First-principles data

According to PBEsol, a neutral N vacancy (next to 1 In, 3 Sc and 2 Y) in YSc2InN4 (space group I-4m2) (32-atom cell) has a computed widest gap near the Fermi level of 0.392 eV and a computed gap between filled and empty levels of 0.000 eV.
According to r²SCAN+D3(BJ), a neutral Mo vacancy defect (VMo) (site 2 of 2) in TiMo2TaS8 (space group Pmm2) (24-atom cell) has a density of states within about 0.4 eV of the Fermi level of 0.482 states/eV per atom.
According to PBE, a (100) slab of ordered W0.5Mo0.5Si2 (space group C2/m) (15.6 Å film) (remark: doubtful: it includes the strain energy of another functional's geometry) has a surface energy of 2.43 J/m2.
At the LDA level, a 2D form of ordered SnS1.5Se0.5 (space group Pm) (1 layer) (remark: doubtful) shows an electron affinity of 5.50 eV.